First-principles data

Compound  Case  Functional  Remark  Result
amorphous In-Ga oxide (In:Ga = 2:1)  In atom (bonded to 6 O; 2.57 Å from the defect) at interstitial H (charge +1; as a hydroxyl; nearest metals In at 2.3 Å, In at 2.6 Å, In at 2.7 Å, In at 2.7 Å and Ga at 3.0 Å)  DFT-r2SCAN  such values missed their lab check, which had only other elements; a learned potential made the glass  ¹¹⁵In quadrupolar coupling constant C_Q 223 MHz; electric-field-gradient (EFG) asymmetry η 0.84
amorphous In-Ga-Zn-O (In:Ga:Zn = 10:1:1)  In atom (bonded to 4 O; to 5 O without the defect; 2.34 Å from the defect) at an O vacancy (charge +2; the missing O was bonded to 3 In and 1 Ga; nearest metals Ga at 2.2 Å, In at 2.3 Å, In at 2.8 Å and Ga at 3.9 Å)  LAK on r2SCAN geometries  such values missed their lab check, which had only other elements; a learned potential made the glass; includes a lasting rearrangement of the glass  ¹¹⁵In quadrupolar coupling constant C_Q -172 MHz